Calculated properties

isolated P adatom on single-layer WS2 by r2SCAN+rVV10 → closest S separation at the energetically most favourable adsorption site 2.02 Å, vertical distance above the outermost atom of the clean surface, at the minimum-energy site 2.01 Å, QTAIM (Bader) charge at the minimum-energy site 0.31 e, abs(ms) of the adatom from Hirshfeld partitioning, lowest-energy adsorption site 0.76 Bohr magnetons
Al(CH3)2Cp adsorbed on Al/Cu-terminated θ-CuAl2(101) by r2SCAN+rVV10//rev-vdW-DF2 (remark: the same calculation in rev-vdW-DF2 missed its lab check on binding energies) → harmonic ΔG_ads at 200 °C, 10 Pa -0.09 eV, harmonic ΔG_ads at 300 °C, 10 Pa 0.18 eV, harmonic ΔG_ads at 400 °C, 10 Pa 0.46 eV
amorphous multicomponent oxide with In, Ga and Zn cations in a mole ratio of 2:1:3, In atom (with a share of the trapped electrons; neighbours O at 2.10, 2.10 and 2.14 Å; nearest metal Zn at 2.59 Å; 3.96 Å from the defect) at interstitial H (charge -1; as a hydroxyl; nearest metals Zn at 2.6 Å, Zn at 2.6 Å, In at 2.6 Å, In at 2.8 Å and In at 2.8 Å) by HSE06 on r2SCAN geometries (remark: such values missed their lab check, which had only other elements; a learned potential made the glass; it may ionize in a larger cell; metals trap two of the electrons, and in HSE06 such forms are almost never as stable as charge +1; includes a lasting rearrangement of the glass) → ¹¹⁵In quadrupole coupling C_Q (eQV_zz/h) -295 MHz, electric field gradient asymmetry parameter 0.79
w-AlN, Sc_{Al}–V_{N} complex, charge -1, spin 1, about Cs symmetry, nucleus: Al with 4 N at 1.86 to 1.90 Å, 5.3 Å from the atom with the most spin, mean of 2 alike by r2SCAN on HSE06 geometries → aluminum-27 nuclear quadrupole coupling eQV_zz/h 2.20 MHz, integrated spin magnetization in the atom's Voronoi volume 0.010 electrons
ordered Hf0.5Zr0.5O2 [Pc], C_{O}–Y_{Zr} complex, polar orthorhombic phase, Hf and Zr in alternate (001) planes, charge +2, spin 1/2, on the O site with 2 Hf and 2 Zr at a mean 2.19 Å, about C1 symmetry, nucleus: O with 1 C at 1.38 Å, 2 Zr at 2.16 to 2.50 Å and 1 Hf at 2.30 Å, 1.38 Å from the atom with the most spin by r2SCAN on HSE06 geometries (remark: in a test radical the isotropic part was over 25% off the all-electron value) → isotropic ¹⁷O HFCC -18.6 MHz, A_dip(¹⁷O) (A∥ = A_iso + 2A_dip) -15.0 MHz
RhCl(PF3)2* → Rh(PF3)2* + Cl* on Rh(211) precovered with 4.5 Si/nm², in-plane cell area 1.78 nm² by rev-vdW-DF2 (remark: this method missed its lab check on clean surfaces' barriers; the barrier may be far too high, as the path may not begin at the reactant's lowest pose; the barrier may be far too high, as the top wasn't joined to the reactant; no saddle, as the path falls straight to the products) → energy of the highest point on the proposed path relative to the gas-phase reactant -3.90 eV
gas-phase dissociation Pt(OH)(Me-amd)⁺ → Pt(OH) + Me-amd⁺ (rearranged), Me-amd: N,N'-dimethylacetamidinato by ωB97M-V//ωB97X-D3(BJ) (remark: not checked against measurements) → dissociation energy at 0 K 4.52 eV
unmodified GaN (10-10) surface, ordered monolayer of the phosphonic acid C12H27O3P (R-PO(OH)2 → RPO3H* + H*, R = dodecyl, H* on a surface anion), surface density 4.06 molecules per nm², 2 in each cell by rev-vdW-DF2 (remark: protons moved, so the layer isn't quite the equation's product) → number of gauche defects in the tails 0 per cell, average number of bonds to the surface 1.5 per molecule, average distance from the adsorbate's O to the surface Ga atoms it is bonded to 1.86 Å
gas-phase oxidative addition Ru(cod)(CO)2 + SiH2Cl2 → Ru(SiH2Cl)(cod)Cl(CO)2, cod: 1,5-cyclooctadiene by transition-state theory with Eckart tunneling on PBE0-D3(BJ)//ωB97X-D3(BJ) (remark: the same calculation in ωB97M-V missed its lab check on rates; overstated, as the saddle lies below the reactants; may be far slower at low pressure) → log10 rate constant (cm3 molecule-1 s-1, 100 °C, high-P limit) -15.4, log10 rate constant (cm3 molecule-1 s-1, 200 °C, high-P limit) -15.6, log10 rate constant (cm3 molecule-1 s-1, 300 °C, high-P limit) -15.7, log10 rate constant (cm3 molecule-1 s-1, 400 °C, high-P limit) -15.8
bare Pt(111), reaction F* + BF2* → BF3 (ligand's removal by a reducing agent's fragment; following BF3 → BF2* + F*; the grafted B is bonded to one Pt of the surface), 1.07 nm² cell by rev-vdW-DF2//r2SCAN+rVV10 (remark: not checked against measurements; its electronic state is in doubt) → ΔE_rxn (separated products) -1.12 eV, energy of reaction to the adsorbed products (desorption not included) -1.30 eV, energy required to desorb the gaseous product 0.18 eV
c-Si, As_{Si}–Pt_{Si} complex, N↑ − N↓ equivalent to 1 μB at q = 0 and 2 μB at q = -1 by HSE06 + one-dimensional multiphonon theory (remark: the spin is unsure; such values missed their lab check badly, and real capture can be far faster) → direct NMP electron capture cross section, 300 K, charge state 0 1.9e-15 cm², direct NMP electron capture cross section, 150 K, charge state 0 3.4e-15 cm², direct NMP electron capture cross section, 450 K, charge state 0 1.3e-15 cm², electron trapping coefficient at 300 K via direct multiphonon emission, trap charge state 0 prior to capture 3.9e-08 cm³/s, activation energy of the electron capture cross-section near 300 K, charge state 0 -0.02 eV
tetragonal (P42/nmc) ZrO2 with Y on 12.5% of the cation sites and compensating vacancies on 3.12% of the O sites, clamped to the polar phase's (001) plane at -2% biaxial strain, in its own lowest orientation, one quasi-random Zr28Y4O62 cell by DFT-PBEsol (remark: not checked against measurements) → mean electronic dielectric constant 5.41
layered hexagonal (held flat) AlN with Mg on 16.7% of the cation sites and Ti on 16.7% of the cation sites, clamped to the wurtzite phase's (0001) plane at -3% biaxial strain, one quasi-random Al32Mg8Ti8N48 cell by DFT (LDA) (remark: not checked against measurements) → unit-cell edge length a 3.073 Å, lattice constant c 4.494 Å
cubic Y2O3, Ge_{Y}–Si_{Y} complex, charge +2, on the Y site with 6 O at 2.25 to 2.33 Å, atom: Ge with 4 O at 1.78 to 1.82 Å, part of the defect by HSE06 ΔSCF on r2SCAN geometries (remark: such values missed their lab check) → Ge 2p core-level shift with respect to Ge_Y in the +1 charge state 0.06 eV
elementary step CHNH2* → CNH2* + H* at the Al/Ru-terminated (110) surface of RuAl by r2SCAN+rVV10//rev-vdW-DF2 (remark: the same calculation in rev-vdW-DF2 missed its lab check; the slab's lower magnetic state isn't used) → activation energy from the adsorbed reactant 0.36 eV
TiN(111) slab capped by a complete layer of NH in place of the next N plane, B atom (in BCl2; bonded to 2 Cl, and to N of the surface) of the adsorbed product of the step N-H* + BCl3 → N-BCl2* + HCl, adsorption density 1.08 nm⁻² by PBEsol ΔSCF on r2SCAN+rVV10 geometries (remark: not checked against measurements; an idealized termination; the product may have lower forms) → work-function-corrected B 1s binding energy shift vs. B with 3 bonded Cl neighbours in BCl3 vapour (Φ of the adsorbate-free surface added) -5.94 eV
bare Ru(0001) surface, band of the antisymmetric N-C stretch of CH bonded to two C and N (mixed with the rock of CH3 bonded to C; one mode per cell) at the reacting site after the step SiH3(NiPr2) → SiH3* + NiPr2*, in-plane cell area of 1.0 nm² by DFT-PBEsol (remark: not checked against measurements; the product may have lower forms) → IR intensity per cell with the field normal to the surface 0.0 km/mol
zinc-blende GaAs [F-43m], Re on Ga's site, in its lowest form at each charge by DFT-HSE06 → relaxation volume for q = +1, EF at the VBM 1.3 Å^3, relaxation volume for q = +1, EF at the CBM 20.0 Å^3, ∂E^f/∂ε_biax, (001) plane, tensile ε > 0, q = +1, EF = VBM -7 meV/%, strain derivative of the defect formation energy under uniaxial tension along [110], charge state +1, Fermi level at the VBM -3 meV/%
low-cristobalite SiO2(101) (single-silanol coverage: 4.9 nm⁻²), band of the C-H stretch of CH bonded to two O (one mode per cell) at the reacting site after the step O-HfCl3* + HCOOH → O-HfCl2(O2CH)* + HCl (earlier: HfCl4 binds at O-H and loses Cl as HCl), in-plane cell area of 1.6 nm² by r2SCAN+rVV10 (remark: such values missed their lab check in r2SCAN+rVV10; the product may have lower forms) → ν̃_harm 3067 1/cm, Morse-corrected vibrational frequency 2938 1/cm, harmonic frequency ω of the deuterated analog (D for H) 2275 1/cm
a-InGaZnO4 obtained at a quenching rate of 3 K ps⁻¹, O atom (bonded to 3 In and 1 Zn at 1.96 to 2.50 Å), defect-free quenched configuration #6 by LAK on r2SCAN geometries (remark: such values missed their lab check; a learned potential made the glass) → ¹⁷O QCC (C_Q) -2.41 MHz
hydroxylated monoclinic HfO2(-111), with 2.3 terminal OH and 2.3 bridging OH per nm², Cl atom (bonded to W, and to Hf of the surface; one of 3 alike) of intact adsorbed WCl6, coverage 0.76 per nm² by r2SCAN on r2SCAN+rVV10 geometries (remark: at best metastable, as a reacted form is lower; a bond of the surface opens) → Bader charge on Cl in the ground state -0.48 e, Bader charge of Cl with the core hole (hole charge included) 0.06 e, Bader electrons gained by the adsorbate upon core-hole creation (overestimates the charge transfer) 0.20
layered hexagonal Al0.75Sc0.25N co-doped with 8.33 cat% Zn and 8.33 cat% Zr, held flat, relaxed lattice parameters and positions (zero stress), one Al28Sc12Zr4Zn4N48 SQS, no configurational averaging by DFT-r2SCAN (remark: the same calculation in HSE06 missed its lab check) → calculated bandgap energy (counting any defect levels) 1.58 eV
an As dangling bond (backed by two Ga and one In) with O in place of the As near the interface of Al2O3 on In0.5Ga0.5As(110), 0.6 Å into the In0.5Ga0.5As from interface 1, the upper (110) face of In0.5Ga0.5As against Al2O3 by DFT-r2SCAN (remark: one site in one model; one charge is only metastable; the same calculation in HSE06 missed its lab check) → Fermi level position above the In0.5Ga0.5As VBM where the stable charge state changes between +1 and 0 -0.74 eV
decomposition of Si3H8* to SiH3SiHSiH3* + H* over silicon-terminated Mo3Si(110) with preadsorbed fluorine (14.8 atoms/nm²), in-plane cell area 1.35 nm² by rev-vdW-DF2 (remark: the surface itself rearranges; counts from the reactant's rearranged layer; may include a further rebuilding of the surface) → Si-H bond length in the transition state (breaking bond) 2.15 Å, modulus of the imaginary harmonic frequency of the transition structure on a rigid slab 173 1/cm, net adsorbate charge at the transition state from Bader analysis -0.05 e, change in forward activation energy on including zero-point energy 0.00 eV
cyclo[CH(SiCl3)CHCHCHCH]* -> (Cp)* + SiCl3* on Si/Ti-terminated Ti5Si3(0001) by RPBE//rev-vdW-DF2 (remark: the program warned about an electronic state; only an estimate, as no saddle converged; further bonds break past the saddle) → activation energy from the adsorbed reactant 0.74 eV, apparent activation barrier, referenced to the gas-phase reactant 0.21 eV
NiSi2 [Fm-3m], interstitial Ge by PBEsol on r2SCAN geometries (remark: not checked against measurements; it pushes an atom of Si off its site) → heat of solution of Ge from bulk germanium 4.31 eV
protonolysis reaction HfI4(g) + CH3CH2OH(g) → Hf(CH3CH2O)I3(g) + HI(g) by ωB97M-V//ωB97X-D3(BJ) (remark: this method missed its lab check on transition metals' reaction enthalpies) → ΔrH(298 K) -34.3 kJ/mol, reaction free energy ΔG at 100 °C and 1 bar -35.2 kJ/mol, reaction free energy ΔG at 200 °C and 1 bar -35.2 kJ/mol, reaction free energy ΔG at 300 °C and 1 bar -35.2 kJ/mol, reaction free energy ΔG at 400 °C and 1 bar -35.2 kJ/mol
a-InGaO (In:Ga = 1:5), O atom (bonded to 3 Ga at 1.80 to 2.10 Å), defect-free quenched configuration #4 by r2SCAN with semicore states (remark: such values missed their lab check; a learned potential made the glass; the sign means little, as η is near 1) → ¹⁷O QCC (C_Q) 4.86 MHz
the reaction CH2N* → HCN* + H* on Sc/Si-terminated ScSi(010) (axes c < a < b) by harmonic transition-state theory on optB88-vdW//rev-vdW-DF2 (remark: the same calculation in rev-vdW-DF2 missed its lab check on barriers) → base-10 logarithm of the forward reaction rate constant in s⁻¹ at 200 °C 5.9, base-10 logarithm of the forward reaction rate constant in s⁻¹ at 300 °C 7.1, base-10 logarithm of the forward reaction rate constant in s⁻¹ at 400 °C 7.9, 300 °C reverse rate constant per site at unit coverages, log10(k/s⁻¹) 7.1
α-Al2O3, Ga_{Al}–La_{Al} complex, charge -1, spin 1/2, about C1 symmetry, nucleus: La with 10 O at 2.13 to 3.04 Å, part of the defect, 3.31 Å from the atom with the most spin by DD-PBE0 on HSE06 geometries (remark: this charge is never the stable one) → integrated spin magnetization in the atom's Voronoi volume 0.001 electrons
β-Si3N4(0001) slab capped with 6.0 NH2/nm² and 6.0 NH/nm², etch step (*N)2(*NH)Si(SH) + HF(g) + H2O(g) → (*N)2SiF(SH) + *NH2 + H2O(g) (HF breaking the Si-N back bond (to *NH), with H2O as the proton's relay), simulation cell of 1.50 nm² by r2SCAN+rVV10 (remark: the path runs on past a lower adduct) → change in zero-point energy from isolated reactants to isolated products 0.13 eV
reaction Mo((CH3)3CN)2(N(CH3)2)2* → Mo((CH3)3CN)(N(CH3)2)2* + (CH3)3CN* on Mo(321) precovered with 3.0 N(CH3)2 per nm², in-plane cell area 1.67 nm² by RPBE//rev-vdW-DF2 (remark: the saddle has no imaginary mode on a rigid slab; any barrier to entering the layer is left out) → apparent activation barrier, referenced to the gas-phase reactant 7.78 eV